Computed values

Q: What does r²SCAN+rVV10 give for interstitial O inside the layer in free-standing monolayer BiOCl (remark: the same atoms are lower as another defect; not checked against measurements)?
A: The zero-charge defect formation energy, O2 gas reservoir is 2.21 eV.

Q: What does rev-vdW-DF2 give for an adatom of S on free-standing monolayer MoS2 (2H) under 2% biaxial compression (remark: not checked against measurements)?
A: The ΔHf for q = 0 with α-S as the reservoir is 1.05 eV, the zero-charge formation energy in Mo-rich growth conditions is 2.37 eV and the zero-charge formation energy in S-rich growth conditions is 1.05 eV.

Q: What does rev-vdW-DF2 give for an adatom of F on free-standing monolayer 2H-WS2 (remark: not checked against measurements)?
A: The zero-charge defect formation energy, F2 gas reservoir is -0.49 eV.

Task: estimate the rev-vdW-DF2 result for substitutional defect Si_Se in an unsupported InSe sheet one monolayer thick (remark: a lower bound, as the guest's own compounds aren't counted; not checked against measurements).
Answer: energy of formation when neutral, indium-rich, taking silicon from its diamond-structure crystal 2.01 eV and energy of formation when neutral, selenium-rich, taking silicon from its diamond-structure crystal 2.90 eV

Q: What does HSE06 give for Sn_BV_N centre in freestanding single-layer hexagonal BN (remark: depends on the cell's size; not checked against measurements)?
A: The formation energy when neutral (from α-Sn, α-B and N2 gas) is 8.75 eV.

Q: What does rev-vdW-DF2 give for free-standing single layer of 1T-PtSe2 with one adsorbed oxygen atom (remark: not checked against measurements)?
A: The zero-charge defect formation energy, O2 gas reservoir is -0.66 eV.

Task: estimate the rev-vdW-DF2 result for Ni replacing one Pd atom in isolated 1L pentagonal PdSe2 (remark: not checked against measurements).
Answer: formation energy when neutral (from fcc Ni and fcc Pd) 0.24 eV

Task: estimate the r²SCAN+rVV10 result for K adatom on free-standing monolayer 2H-MoSe2 (remark: depends on the cell's size; a carrier spreads over the cell; not checked against measurements).
Answer: formation enthalpy of the neutral defect with respect to bcc K -0.80 eV

Q: What does HSE06 give for the Ta_W-V_Se defect pair in a free-standing 2H-WSe2 monolayer (remark: a lower bound, as the guest's own compounds aren't counted; not checked against measurements)?
A: The E_form of the neutral defect, W-rich, Ta reference: bcc bulk is 1.13 eV and the E_form of the neutral defect, Se-rich, Ta reference: bcc bulk is 0.16 eV.

Q: What does r²SCAN+rVV10 give for Si on P's site in free-standing monolayer phosphorene (remark: not checked against measurements)?
A: The formation energy when neutral (from diamond-structure Si and black P) is 0.88 eV and the formation energy when neutral (with P from the monolayer itself and the rest from the elements) is 0.97 eV.

Task: estimate the rev-vdW-DF2 result for a single chlorine atom adsorbed on a suspended GaSe monolayer (remark: not checked against measurements).
Answer: zero-charge defect formation energy, Cl2 gas reservoir 0.14 eV

Task: estimate the r²SCAN+rVV10 result for substitutional defect Te_S in an unsupported GaS sheet one monolayer thick (remark: a lower bound, as the guest's own compounds aren't counted; not checked against measurements).
Answer: neutral-state formation energy at Ga-rich chemical potentials, with solid tellurium as the Te source -0.49 eV and neutral-state formation energy at S-rich chemical potentials, with solid tellurium as the Te source 0.97 eV

Task: estimate the r²SCAN+rVV10 result for an adatom of In on free-standing monolayer 2H-MoTe2 (remark: not checked against measurements).
Answer: charge-neutral formation energy relative to the elemental solid of In 1.31 eV

Task: estimate the rev-vdW-DF2 result for a vacancy of Sn beside a vacancy of S in free-standing monolayer 1T-SnS2 (remark: depends on the cell's size; not checked against measurements).
Answer: formation energy when neutral (from α-Sn and α-S) 3.84 eV, zero-charge formation energy in Sn-rich growth conditions 3.28 eV and zero-charge formation energy in S-rich growth conditions 2.73 eV

Task: estimate the HSE06 result for monolayer 1T-HfS2 (free-standing) containing CH_S (remark: depends on the cell's size; a lower bound, as the guest's own compounds aren't counted; not checked against measurements).
Answer: charge-neutral formation energy, Hf-rich limit, C from graphite, H from the H2 molecule 1.49 eV and charge-neutral formation energy, S-rich limit, C from graphite, H from the H2 molecule 4.14 eV

Task: estimate the HSE06 result for free-standing 1T-PtS2 monolayer with Co at the Pt site (remark: a hybrid suits the metal reservoir poorly; not checked against measurements).
Answer: formation energy when neutral (from hcp Co and fcc Pt) 0.96 eV